DFT results

With N12, we obtain for Ni substituting for In in rock-salt InP in Fm-3m (1 in 16) a density of states within about 0.4 eV of the Fermi energy of 0.422 states/eV per atom.